First-principles data

- Te + Hg system (two neutral atoms in free space), lowest-energy state found, separate α and β spatial orbitals: scalar-relativistic r2SCAN net number of unpaired spins (1 Å apart) 0.00, net number of unpaired spins (1.1 Å apart) 0.00, net number of unpaired spins (1.2 Å apart) 0.00, net number of unpaired spins (1.3 Å apart) 0.00, net number of unpaired spins (1.4 Å apart) 0.00, net number of unpaired spins (1.5 Å apart) 0.00
- Be + Cl system (two neutral atoms in free space), lowest-energy state found, separate α and β spatial orbitals: scalar-relativistic CCSD(T) (remark: unlike r2SCAN's) net number of unpaired spins (0.07 Å apart) 1